crystal	system	functional	remark	a-axis high-frequency permittivity ε∞	ε^∞_bb	clamped-ion dielectric constant in the c direction
Ga/Cl co-substituted rutile TiO2 (1 Ti-site Ga and 1 O-site Cl per 8 f.u.)	lowest arrangement found, stress-free, space group Cm, the ideal rutile cell's axes a ≤ b	DFT-LDA	the same calculation in PBEsol on the r2SCAN+rVV10 structure missed its lab check	6.52	6.52	7.66
anatase TiO2 co-doped with 1 In and 1 Ta on Ti sites per 8 formula units	lowest arrangement found, stress-free, space group P2, the ideal anatase cell's axes a ≤ b	GGA-PBEsol	the same calculation in PBEsol on the r2SCAN+rVV10 structure missed its lab check; its symmetry isn't settled	6.23	6.23	5.68
perovskite BaTiO3 with 1 Al for Ti and 1 F for O in 8 formula units	lowest arrangement found, stress-free, space group Cm, pseudocubic axes a ≤ b ≤ c	PBEsol on r2SCAN+rVV10 geometries	this method missed its lab check	5.89	5.89	5.38
Ti- and O-deficient SrTiO3 perovskite (1 V_Ti and 2 V_O in 8 formula units)	lowest arrangement found, stress-free, space group P1, pseudocubic axes a ≤ b ≤ c	PBEsol on r2SCAN+rVV10 geometries	this method missed its lab check	5.40	5.38	5.32
SrHfO3 (perovskite, 8 f.u.) with Nb-for-Hf substitution (×2) and Sr vacancy (×1)	lowest arrangement found, stress-free, space group P1, pseudocubic axes a ≤ b ≤ c	PBEsol on r2SCAN+rVV10 geometries	this method missed its lab check	4.69	4.67	4.73
rutile-type TiO2 with 1 substitutional Mg on the Ti sublattice and 1 vacancy on the O sublattice per 8-formula-unit cell	lowest arrangement found, (001) film at +2% biaxial strain, space group Cm, the ideal rutile cell's axes a ≤ b	PBEsol on r2SCAN+rVV10 geometries	this method missed its lab check	5.81	5.81	6.77
anatase TiO2 co-doped with 2 Ga and 1 W on Ti sites per 16 formula units	lowest arrangement found, stress-free, space group P-4m2, the ideal anatase cell's axes a ≤ b	GGA-PBEsol	the same calculation in PBEsol on the r2SCAN+rVV10 structure missed its lab check	6.40	6.40	5.93
perovskite polymorph of SrTiO3	(111) film clamped to the lattice of SrIrO3, space group Cc, pseudocubic axes a ≤ b ≤ c	DFT-LDA	the same calculation in PBEsol on the r2SCAN+rVV10 structure missed its lab check	6.32	6.28	6.28